Simulation summary

r2SCAN predicts that CdPb3Sn2Se4Te2 (space group C2) (remark: doubtful: the cell and its end members may not have kept one structure) has a mixing enthalpy with respect to Immm Pb2SnSe2Te and Immm Cd2SnSe2Te of 5.061 meV atom⁻¹.